Within HSE06 + spin-orbit coupling, In0.4375Ga0.5625P/AlAs on GaAs(110) is found to have a CBM of AlAs relative to In0.4375Ga0.5625P of -0.057 eV, a VBM of In0.4375Ga0.5625P relative to AlAs of 0.085 eV, a calculated bandgap of In0.4375Ga0.5625P of 1.942 eV and a calculated bandgap of AlAs of 1.969 eV.
Within r²SCAN+rVV10, Rh (111) bonded to Sn-terminated CaSnO3 (010) (orthorhombic perovskite structure) is found to have an equilibrium interfacial distance d_0 of 1.84 Å.
Within r²SCAN, a CoGa/InGaAs2 (110) stack is found to have a γ_int of 1.00 J m⁻².
Se substituting for Si at the C54-TiSi2(311)/Si(111) interface (1.3×10¹⁴ per cm²) was studied in r²SCAN (remark: the contact is strongly strained; an idealized interface; this method failed its lab check), where its interfacial segregation energy (Si bulk reference) equals -2.00 eV, its segregation energy referenced to the C54-TiSi2 interior (negative favours the interface) equals -0.58 eV and its E_bulk(C54-TiSi2) − E_bulk(Si) of the dopant equals -1.42 eV.